First-principles data

compound, space group, case, theory, atomic volume [A^3/atom]
Mg2HgZn3Te6, P3m1, -, DFT (r2SCAN), 31.4
Ti2Pb, P63/mmc, -, DFT-PBEsol, 18.5
LiAgGa2S4, I-42m, +1.2% biaxial strain in the (001) plane, DFT-PBEsol, 20.3
LaAgO3, Ama2, -, DFT (r2SCAN), 15.0